Simulation summary

crystal, symmetry, theory, result
Y4CO, P2/m, r2SCAN+rVV10, field gradient Vzz (C) -0.46 ×10²¹ V/m²; field gradient's asymmetry (C) 0.78; field gradient Vzz (O) -0.87 ×10²¹ V/m²; field gradient's asymmetry (O) 0.91; quadrupole coupling size (O) 0.539 MHz; highest NQR line (O) 0.145 MHz
PdBe5, F-43m, r²SCAN, field gradient Vzz (Pd) 0.00 ×10²¹ V/m²
Zr4NiCu, Cmmm, r²SCAN, field gradient Vzz (Ni) -0.58 ×10²¹ V/m²; field gradient's asymmetry (Ni) 0.08; quadrupole coupling size (Ni) 2.27 MHz; highest NQR line (Ni) 1.14 MHz; field gradient Vzz (Cu) -3.65 ×10²¹ V/m²; field gradient's asymmetry (Cu) 0.11
Sr2Pb2ErCu3O8, P4/mmm, r2SCAN+U, field gradient Vzz (Sr) -0.93 ×10²¹ V/m²; field gradient's asymmetry (Sr) 0.00; quadrupole coupling size (Sr) 6.85 MHz; highest NQR line (Sr) 1.14 MHz; field gradient Vzz (Pb) -62.2 ×10²¹ V/m²; field gradient's asymmetry (Pb) 0.00
MnPt3Ge, P-1, r²SCAN, field gradient Vzz (Mn) -3.18 ×10²¹ V/m²; field gradient's asymmetry (Mn) 0.95; quadrupole coupling size (Mn) 25.4 MHz; highest NQR line (Mn) 6.77 MHz; field gradient Vzz (Ge) 7.18 ×10²¹ V/m²; field gradient's asymmetry (Ge) 0.07
TlFePaO5, P-1, r2SCAN+U, field gradient Vzz (Tl) 18.8 ×10²¹ V/m²; field gradient's asymmetry (Tl) 0.68; field gradient Vzz (Fe) -3.08 ×10²¹ V/m²; field gradient's asymmetry (Fe) 0.37
Ba7SrPt3, Cm, r2SCAN+rVV10, field gradient Vzz (Sr) 1.23 ×10²¹ V/m²; field gradient's asymmetry (Sr) 0.29; quadrupole coupling size (Sr) 9.06 MHz; highest NQR line (Sr) 1.50 MHz
Ra2ZnBi2, Ibam, r2SCAN+rVV10, field gradient Vzz (Bi) -33.7 ×10²¹ V/m²; field gradient's asymmetry (Bi) 0.13; quadrupole coupling size (Bi) 344 MHz; highest NQR line (Bi) 57.3 MHz